Simulation summary

Task: estimate the SevenNet-0 (machine-learned potential) result for Sn$_{2}$GeSi (P3m1, No. 156).
Answer: formation energy 0.10 eV per atom

Task: estimate the PET-OMat-S (machine-learned potential) result for Mg$_{2}$Zn$_{2}$S$_{3}$Te (P3m1, No. 156).
Answer: formation energy -0.91 eV per atom

Task: estimate the PBE+rVV10L result for FeCu$_{4}$ (R$\bar{3}$m, No. 166) (remark: doubtful: it includes the strain energy of another functional's geometry).
Answer: formation energy 0.07 eV per atom

Q: What does MACE-MPA-0 (machine-learned potential) give for AgBiO2 (C2/c)?
A: The formation energy is -0.87 eV per atom.

Task: estimate the r2SCAN+rVV10 result for WMo$_{3}$SeTe$_{7}$ (Pm, No. 6).
Answer: formation energy -0.28 eV per atom

Task: estimate the DFT (PBEsol) result for Li$_{4}$Ag$_{2}$ZnSi (R3m, No. 160).
Answer: formation energy -0.25 eV per atom

Q: What does SCAN give for Sn$_{5}$C$_{4}$Ge (R3m, No. 160) (remark: doubtful: it includes the strain energy of another functional's geometry)?
A: The formation energy is 0.82 eV per atom.

Task: estimate the MACE-MPA-0 (machine-learned potential) result for Sc$_{2}$PbZrO$_{6}$ (Pmn2$_{1}$, No. 31).
Answer: formation energy -3.08 eV per atom

Task: estimate the DFT (PBEsol) result for TiSi$_{5}$C$_{6}$ (P3m1, No. 156).
Answer: formation energy -0.20 eV per atom

Task: estimate the PBE+U result for FeMn$_{2}$ReO$_{6}$ (P2$_{1}$/c, No. 14).
Answer: formation energy -1.90 eV per atom

Task: estimate the r2SCAN meta-GGA result for CdZnO$_{2}$ (Pmc2$_{1}$, No. 26) (P1-ordered, unlike-pair fraction 67%).
Answer: formation energy -1.41 eV per atom

Q: What does vdW-DF2 give for SnSrZr$_{2}$O$_{6}$ (Amm2, No. 38) (remark: doubtful: it includes the strain energy of another functional's geometry)?
A: The formation energy is -3.21 eV per atom.